[PBE] rhombohedral Al7 As5 P2 (#160), Ge substituting for As (site 4 of 5), 1 in every 15 substituted (remark: doubtful: the moment doesn't fit the electron count, so bands are partly filled on this k-mesh): net magnetic moment of the simulation cell (spin only) = 0.555 μ_B, maximum atom-resolved spin moment = 0.062 μ_B
[PBE] rhombohedral ordered Li2S0.5Se0.5 (#166), P substituting for S, 1 in every 4 substituted: net magnetic moment of the simulation cell (spin only) = 1 μ_B, maximum atom-resolved spin moment = 0.280 μ_B
[PBE] cubic ordered Sn0.75Si0.25C (#215), neutral Si monovacancy, 32-site supercell (remark: doubtful: the moment doesn't fit the electron count, so bands are partly filled on this k-mesh): net magnetic moment of the simulation cell (spin only) = 2.889 μ_B, maximum atom-resolved spin moment = 0.661 μ_B
[PBE0] cubic ordered Mg0.75Zn0.25Te (#215), Cl substituting for Te, 1 in every 16 substituted (remark: doubtful): net magnetic moment of the simulation cell (spin only) = 1 μ_B
[LDA] W4S5Te3 (Pm), neutral S-on-W antisite (site 2 of 4), 24-atom cell: net magnetic moment of the simulation cell (spin only) = 0.000 μ_B, maximum atom-resolved spin moment = 0.000 μ_B
[PBEsol] orthorhombic vanadium dioxide (#62), P substituting for O (2-fold site), 1 in every 16 substituted (remark: doubtful: the moment doesn't fit the electron count, so bands are partly filled on this k-mesh): net magnetic moment of the simulation cell (spin only) = 6.79 μ_B, maximum atom-resolved spin moment = 0.723 μ_B
[PBE] orthorhombic Al1 In2 N3 (#36), neutral Al monovacancy, 24-site supercell (remark: doubtful: the moment doesn't fit the electron count, so bands are partly filled on this k-mesh): net magnetic moment of the simulation cell (spin only) = 2.877 μ_B, maximum atom-resolved spin moment = 0.484 μ_B
[r2SCAN+D3(BJ)] rhombohedral As2 O8 Sr3 (#166), Ge substituting for As, 1 in every 4 substituted: net magnetic moment of the simulation cell (spin only) = 1 μ_B, maximum atom-resolved spin moment = 0.218 μ_B
[r2SCAN+D4] ZnAl2Se4 (I-4), neutral Al vacancy (site 1 of 2), 35-atom cell: net magnetic moment of the simulation cell (spin only) = 1 μ_B, maximum atom-resolved spin moment = 0.243 μ_B
[r2SCAN+D3(BJ)] rhombohedral ordered Ge0.5Si2.5N4 (#166), C substituting for N (next to 4 Si), 1 in every 16 substituted: net magnetic moment of the simulation cell (spin only) = 1 μ_B, maximum atom-resolved spin moment = 0.345 μ_B
[HSE06] orthorhombic ordered Si0.5Sn0.5 (#25), As substituting for Sn (site 3 of 4), 25% As substitution (remark: doubtful): net magnetic moment of the simulation cell (spin only) = 0.111 μ_B, maximum atom-resolved spin moment = 0.021 μ_B
[LDA] monoclinic ordered Sc0.25Ga0.25Al0.5N (#6), Cd substituting for Al (site 2 of 2), 1 in every 8 substituted (remark: doubtful: the moment doesn't fit the electron count, so bands are partly filled on this k-mesh): net magnetic moment of the simulation cell (spin only) = 0.746 μ_B, maximum atom-resolved spin moment = 0.190 μ_B